ordered Ba0.5Sr0.5S3 (Pc, #7), superlattice with 2/2 periodicity by HSE -> formation energy from the elements -1.15 eV atom⁻¹
ZnHg2TeSe2 (Cmc21) by LDA (remark: doubtful: it includes the strain energy of another functional's geometry) -> formation energy from the elements -0.29 eV atom⁻¹
SnPb2MgSe2S2 (Cm, #8), superlattice with 1/1 periodicity by HSE -> formation energy from the elements -0.71 eV atom⁻¹
ordered Zr0.5Ti0.5GeO4 (I-4m2, #119), superlattice with 1/1 periodicity by TM (remark: doubtful: it includes the strain energy of another functional's geometry) -> formation energy from the elements -2.48 eV atom⁻¹
Hf-Sc-Cu-Au compound Hf2Sc4CuAu (Pmmm, #47), superlattice with 2/2 periodicity by GGA-PBEsol -> formation energy from the elements -0.24 eV atom⁻¹
Sr-In-Bi compound SrInBi2 (P4/mmm, #123) by r²SCAN+D4 -> formation energy from the elements -0.49 eV atom⁻¹
Ta-Ir compound TaIr2 (Cmmm, #65) by GGA-PBEsol -> formation energy from the elements -0.66 eV atom⁻¹
Sr-Ni compound SrNi3 (R-3m, #166) by r²SCAN (remark: doubtful: it includes the strain energy of another functional's geometry) -> formation energy from the elements -0.01 eV atom⁻¹
Mn-Co-Pt-Ga compound MnCoPtGa (F-43m, #216) by RPA@PBEsol (remark: doubtful: it includes the strain energy of another functional's geometry) -> formation energy from the elements -0.45 eV atom⁻¹
chromium diarsenide (P63/mmc, #194) by LDA -> formation energy from the elements -0.05 eV atom⁻¹
rock-salt vanadium monocarbide (Fm-3m, #225) by LDA -> formation energy from the elements -0.52 eV atom⁻¹; vs observed: formation enthalpy -24.1 kcal/mol (cubic face-centered)
K2InCuCl6 (Fm-3m) by MACE-MPA-0 (machine-learned potential) -> formation energy from the elements -1.42 eV atom⁻¹
W2B (I4/mcm) by PET-OMAD-S (machine-learned potential) -> formation energy from the elements -0.30 eV atom⁻¹; vs observed: formation enthalpy -0.226 eV/atom (tetragonal C16 CuAl2-type, 298 K)
SnZnTeSe (P3m1) by HSE (remark: doubtful: it includes the strain energy of another functional's geometry) -> formation energy from the elements -0.35 eV atom⁻¹
ordered Ba0.5Sr0.5O4 (P2/m, #10), superlattice with 1/1 periodicity by GGA-PBEsol -> formation energy from the elements -1.04 eV atom⁻¹
Ta-Ti-Nb-Mo compound TaTiNb4Mo6 (Cmmm, #65), superlattice with 1/1 periodicity by PET-OMat-S (machine-learned potential) -> formation energy from the elements -0.10 eV atom⁻¹